DFT results

Q: What does r²SCAN+rVV10 give for monoclinic ZrIr₂SSe₅ in Cm (external pressure of 3 GPa)?
A: The theoretical electronic band gap is 0.00 eV.

Task: estimate the rSCAN result for CuPt-type InAlP₂.
Answer: cell volume per atom 22.9 A^3/atom